Formula  Symmetry  Functional  Remark  Calculated VBM–CBM gap [eV]
YHS  P-6m2  r2SCAN  -  2.18
NaCaPbInSe4  Imma  HSE06  -  0.27
Cd₂SeS  P-4m2  HSE06  -  1.72
BaMgTaN₃  Cmcm  DD-r2SCANH with spin-orbit coupling  -  2.98
CdI2-type SiS2  P-3m1  HSE06  -  2.23
Sc4Nb5C4N5  P-3m1  PBEsol  -  0.00
La₆Ni₆P₁₆S  R3m  r2SCAN  -  0.00
W₃O₅NH  P31m  r2SCAN+U  -  1.23
GaPO₃ClF  P3  HSE06  -  6.45
Zn11SiSb9As  P1  HSE06  -  0.57
Ba₃GaO₅  I4/mcm  r2SCAN  -  0.00
Ga₂As₂H₂ICl  Pm  HSE06+D3  -  1.62
NdN  P6₃/mmc  r2SCAN  4f levels left out  0.67
LaCu₃Mo₆As₂S₆  R-3  r2SCAN  -  0.19
BaLa₂MnN₅  I4/mcm  HSE06  -  0.13
Ag4MoO5  I-4  r2SCAN+U  -  0.69